Calculated properties

At the r²SCAN level, ZnInGeAs3 (Cm, no. 8) shows a total magnetic moment per atom of 0.0 μB/atom. According to phonons at Γ and the response to a field (r²SCAN+rVV10), Ca2CdSb2 (Pnma) has an ε_static as supplied to AMSET of 23.9 and an effective polar phonon energy of 18 meV. According to r²SCAN, the Li2CeN2 (0001) surface (P-3m1, no. 164) has a specific surface energy of 0.7 J m⁻². At the an optimally tuned hybrid level, Sc3AlO6 (R-3, no. 148) shows a calculated band gap of 7.2 eV. At the perturbation theory (r²SCAN) level, PbSc2Te4 (C2/m, no. 12) shows an AMSET input high-frequency relative permittivity of 11.7. According to GGA-PBEsol, ZrMo7 (P4/mmm, no. 123) has a crystal density of 9.99 g/cm^3, an E_compound − E_competing phases of 29 meV per atom and a density of states at the Fermi level of 0.56 per eV per atom. According to r²SCAN, Zr2BBr2 (R-3m, no. 166) has a minimum over directions of the r2SCAN phonon-limited resistivity ρ at 300 K of 22.06 uOhm cm. At the PBE0 level, Na2Sc(CO3)(PO4) (P2_1/m, no. 11) shows a formation energy of -2.5 eV per atom.